DFT results

AgZn₃InS₅ (P1, triclinic) was studied in hybrid DFT (HSE06), where its calculated minimum direct band gap equals 2.41 eV. A vacancy on the In sublattice (V_In) in InS (indium monosulfide) (I4/mmm, tetragonal) was studied in a hydrogen-like model (on r²SCAN's band mass) (remark: a hydrogen-like estimate), where its DD-RSH-CAM acceptor transition level of the defect relative to the valence band maximum equals 0.00 eV and its deepest defect level from the nearest band edge (DD-RSH-CAM) equals 0.00 eV.